Calculated properties

With HSE06-D3(BJ)//r2SCAN+rVV10, we obtain for the ligand transfer F* + Htfac → tfac* + HF (tfac = trifluoroacetylacetonate), which hands tfac to a top Hf atom (originally bonded to 5 F and 3 O) on surface-fluorinated monoclinic HfO2(-111) (F coverage: 18.3 atoms/nm²) (periodic surface cell, 1.31 nm² in area) (remark: r2SCAN+rVV10 missed its lab check on barriers; the barrier may be largely the molecule's release from another site; the starting site has a lower form; the surface is metastable, as it has a lower form) an activation barrier (from the adsorbed state) of 1.61 eV, a transition-state energy (relative to the separated reactants) of 0.58 eV and a reverse barrier (from the adsorbed products) of 0.05 eV.
With optB88-vdW//rev-vdW-DF2, we obtain for CF3C(O)CCOH adsorbed on Rh(100) (remark: the same calculation in rev-vdW-DF2 missed its lab check on binding energies) a harmonic free energy of adsorption at 10 Pa (200 °C) of -2.87 eV, a harmonic free energy of adsorption at 10 Pa (300 °C) of -2.55 eV and a harmonic free energy of adsorption at 10 Pa (400 °C) of -2.23 eV.
Calculations on the reaction Al(CH3CH(CH2)CH3)(CH3)* → Al(CH3CH(CH2)CH3)* + CH3* on Al-terminated D023-ZrAl3(110) with harmonic transition-state theory on RPBE//rev-vdW-DF2 (remark: no saddle, as the path falls straight to the products) yield a log10 of the forward rate constant in s⁻¹ (200 °C) of 12.7, a log10 of the forward rate constant in s⁻¹ (300 °C) of 12.7, a log10 of the forward rate constant in s⁻¹ (400 °C) of 12.6 and a log10 of the backward rate constant in s⁻¹ (300 °C, per site at unit coverages) of 9.7.
With HSE06, we obtain for a Sn–Mg defect pair (SnGa–MgGa) in β-Ga2O3 (charge +1, spin 1/2, on the Ga site with 6 O at a mean 2.00 Å and the Ga site with 6 O at a mean 2.00 Å, about C1 symmetry, nucleus: Sn with 6 O at 1.99 to 2.11 Å, part of the defect, 4.82 Å from the atom with the most spin) (remark: the isotropic part lacks core polarization) a principal ¹¹⁹Sn hyperfine value (smallest in size) of 0.96 MHz, a principal ¹¹⁹Sn hyperfine value (middle in size) of 1.54 MHz and a principal ¹¹⁹Sn hyperfine value (largest in size) of 1.66 MHz.
Calculations on Nb on Sc's site in ScAl [Pm-3m] (rich limits set by the pure elements or spontaneous vacancies, ignoring other compounds) with PBEsol on r2SCAN geometries (remark: not checked against measurements) yield a solution energy (Sc-rich, Nb from bulk Nb) of 1.11 eV and a solution energy (Al-rich, Nb from bulk Nb) of 0.18 eV.
Calculations on Cl interstitial in amorphous InGaZnO4 (cooling rate 270 K/ps) (at a site where it sits at charge -1 as a chloride ion, Cl bonded to Zn at 2.38 Å, Zn at 2.40 Å and In at 2.75 Å, EF at the CBM, referenced to ½Cl2) with HSE06 (remark: a learned potential made the glass; not checked against measurements; one site in one model) yield a formation energy (charge -1) of -0.94 eV.
Calculations on substitutional C on the In site (CIn) in indium nitride (InN) (relaxed off-site C configuration, +1 charge state) with PBEsol (remark: from a small supercell, whose images affect the defect strongly; the host's gap nearly or wholly closes in this functional) yield an on-site force constant of C (softest direction) of 17.5 eV/Å², an on-site force constant of C (intermediate direction) of 32.8 eV/Å² and an on-site force constant of C (stiffest direction) of 34.9 eV/Å².
With r2SCAN+rVV10//rev-vdW-DF2, we obtain for CH2 adsorbed on Ru(0001) precovered with 1.3 PhEt per nm² (1.59 nm² cell, PhEt: ethylbenzene) (remark: the same calculation in rev-vdW-DF2 missed its lab check on clean surfaces) a formation energy (against CH4(g) and H2(g)) of 0.42 eV.
With PBEsol ΔSCF on HSE06 geometries, we obtain for a Hf atom (bonded to 6 O at 1.98 to 2.41 Å and 2 F at 2.09 to 2.35 Å; bonded to the added F; 1.4 Å into the orthorhombic Hf0.5Zr0.5O2 from the interface) at an O vacancy with added 2 F (charge +2; 0.3 Å into the orthorhombic Hf0.5Zr0.5O2 from the interface) in a stack of orthorhombic Hf0.5Zr0.5O2(100) on amorphous SiO2 (remark: atoms' shifts narrowly missed their lab check; one small model of the interface; the alloy is an ordered stand-in; the defect has rebonded away from its first site; the frozen core made Hf's shifts 21% too large in test molecules) a core-level Hf 4f binding-energy shift (relative to the mean line inside the orthorhombic Hf0.5Zr0.5O2 without the defect) of 1.23 eV, an initial-state part of the Hf 4f shift (relative to the mean line inside the orthorhombic Hf0.5Zr0.5O2 without the defect) of 1.09 eV and a final-state (screening) part of the Hf 4f shift (relative to the mean line inside the orthorhombic Hf0.5Zr0.5O2 without the defect) of 0.14 eV.
Calculations on an O atom (bonded to 3 In; 2.92 Å from the defect) at an O vacancy holding one H (charge +1; as H on metal; the missing O was bonded to 4 In; nearest metals In at 2.0 Å, In at 2.2 Å, In at 2.2 Å, In at 2.3 Å and Ga at 3.3 Å) in amorphous InGaZnO_x (In/Ga/Zn molar ratio 3/2/1) with LAK on r2SCAN geometries (remark: such values missed their lab check; a learned potential made the glass; the sign means little, as η is near 1) yield a quadrupole coupling C_Q of ¹⁷O of 4.90 MHz.
With LAK on r2SCAN geometries, we obtain for an O atom (bonded to 2 In and 2 Zn at 2.04 to 2.31 Å) in amorphous In-Zn oxide (In:Zn = 2:1) (defect-free, quenched sample 7) (remark: such values missed their lab check; a learned potential made the glass) a quadrupole coupling C_Q of ¹⁷O of -2.76 MHz.
Calculations on an In atom (in C2H6In; bonded to 2 C, and to 3 W of the surface) of the adsorbed product of the step InMe3 → InMe2* + Me* on W(110) surface with a 1/2 ML (2×1) oxygen overlayer in threefold sites (0.88 nm⁻² coverage) with RPBE ΔSCF on r2SCAN+rVV10 geometries (remark: its lab check passed, but had no case like this; its calibration, in a metal, may not carry over; the product may have lower forms) yield a core-level In 3d5/2 binding energy (from the Fermi level, calibrated to one measured line) of 444.04 eV.